gas-phase reaction PH2(OMe) → PH + MeOH by PBE0-D3(BJ) (remark: not checked against measurements; the products need a change of spin) → HTS − H_reactants at 298 K, single step 260.2 kJ/mol, single-step entropy of the transition state relative to the reactants at 298 K and 1 bar 7 J/(mol K)
gas-phase reaction HfCpCl3 + SiH(OSiH3)3 → HfHCl3 + Si(OSiH3)3(cyclo[CHCHCHCHCH]), second reactant: a molecular model of a hydride; surface modeled: silica by ωB97M-V//ωB97X-D3(BJ) (remark: not checked against measurements; the saddle lies below the separated products; another of the model's groups binds in the highest saddle, which may lie too low) → H(TS) − H(separated reactants) at 298 K on the singlet (S = 0) surface 129.9 kJ/mol
gas-phase reaction cod → cyclo[CH2CHCHCH2CHCHCHCH] + H2, cod: 1,5-cyclooctadiene by ωB97M(2)//PBE0-D3(BJ) (remark: the same calculation in ωB97M-V missed its lab check on main-group barriers) → transition-state enthalpy relative to reactants at 298 K, one step 284.8 kJ/mol
protonolysis reaction IrF6(g) + HCOOH(g) → Ir(HCOO)F5(g) + HF(g) by PBE0-D3(BJ)//ωB97X-D3(BJ) (remark: the same calculation in ωB97M-V missed its lab check on activation energies; strong spin-orbit coupling is left out) → ΔH‡(298 K) from separated reactants on the quartet surface 145.8 kJ/mol
gas-phase reaction Ge(OEt)4 → GeH(OEt)3 + MeCHO by ωB97M-V//PBE0-D3(BJ) (remark: not checked against measurements) → HTS − H_reactants at 298 K, single step 254.7 kJ/mol, single-step Gibbs free energy barrier at 298 K and 1 bar 257 kJ/mol, single-step Gibbs free energy barrier at 500 K and 1 bar 257 kJ/mol, single-step Gibbs free energy barrier at 700 K and 1 bar 257 kJ/mol
the gas-phase reaction HfCp2Cl2 + SiH3NHSiH3 → Hf(N(SiH3)2)Cp2Cl + HCl, second reactant: a molecular model of an imide bridge; surface modeled: silicon nitride by ωB97M-V//ωB97X-D3(BJ) (remark: not checked against measurements; the saddle lies below the separated products) → H(TS) − H(separated reactants) at 298 K on the singlet (S = 0) surface 60.9 kJ/mol
gas-phase reaction MoF4 + NH3 → MoF3(NH2) + HF by ωB97M(2)//PBE0-D3(BJ) (remark: not checked against measurements; the saddle lies below the separated products; the barrier from the reactants' complex may be much higher) → single-step enthalpy of the transition state relative to separated reactants at 298 K 21.9 kJ/mol
gas-phase reaction SiH3Et → SiH4 + C2H4 by ωB97M-V//PBE0-D3(BJ) (remark: not checked against measurements) → HTS − H_reactants at 298 K, single step 329.9 kJ/mol, single-step Gibbs free energy barrier at 298 K and 1 bar 334 kJ/mol, single-step Gibbs free energy barrier at 500 K and 1 bar 337 kJ/mol, single-step Gibbs free energy barrier at 700 K and 1 bar 340 kJ/mol